* MnFe2PdCo2 in P4mm: HSEsol calculated band gap 0.00 eV
* GaSnBi in I4mm, biaxially strained by +1% in the (100) plane, cell otherwise fixed: mBEEF calculated band gap 0.00 eV
* ordered In₀.₈Ga₀.₂P in I-4: DFT (PBEsol) calculated band gap 0.76 eV [observed: In0.8Ga0.2P (alloy, F-43m): band gap 1.54 eV (single crystal, 300 K, direct, absorption)]
* CaMgPb₂P₄ in Ama2: SCAN+rVV10 calculated band gap 0.00 eV
* TlCrO₂Cl₂ in Pmm2, FM: PBE0 calculated band gap 3.31 eV
* CaSnS₂ in R-3m: mBEEF calculated band gap 1.77 eV
* Bi₃SbSeTe₅ in R3m, at 1 GPa: HSE06+D3 calculated band gap 0.64 eV
* MnGaAl₃ in Imma, (001) biaxial strain, ε = +0.75%: optPBE-vdW calculated band gap 0.00 eV
* ZnTa₂O₆ in P4₂/mnm, (100) biaxial strain, ε = +1.5%: DFT (PBEsol) calculated band gap 2.73 eV [observed: unstrained ZnTa2O6 (Pbcn): band gap 4.36 eV]
* TaMoAsP in Imm2, +1.5% [100] uniaxial strain, lateral dimensions fixed: DFT (r2SCAN) calculated band gap 0.00 eV
* Sc4PbAsTe2 in P2/m: hybrid DFT (HSE06) calculated band gap 0.00 eV
* Ba2AgSbO6 in I4/m, -2.4% uniaxial strain along [001]: SCAN0 calculated band gap 2.78 eV
* CaCrF₆ in R-3: HSE12s (remark: doubtful: it relaxed to a cell whose proportions differ from the given one's by over 8%) calculated band gap 4.38 eV
* ordered CaTe₀.₅Se₀.₅ in P4/mmm: evGW0@r2SCAN calculated band gap 1.64 eV
* GeSiC in Ima2, at 1.5 GPa: DFT (PBEsol) calculated band gap 0.00 eV
* LiBi₄Sb₃O₁₄ in C2/c: CAM-B3LYP calculated band gap 6.52 eV